Simulation summary

The (111) surface of L12 Pt3Fe (6.7-Å-thick slab) was studied in DFT (r2SCAN) (remark: not the ground state), where its net magnetic moment equals 1.14 μB/atom.
Within WC, a (0001) slab of Sc2O3 (scandium sesquioxide) (ca. 7 Å thick) is found to have a computed band gap of 4.82 eV.
Within LAK, a 2D slab of BaSnPCl [R3m] (4L) (remark: doubtful) is found to have a work function of 3.34 eV.
Ti3CN2 [Immm] was studied in optB88-vdW (remark: doubtful: it includes the strain energy of another functional's geometry), where its formation energy equals -1.67 eV/atom.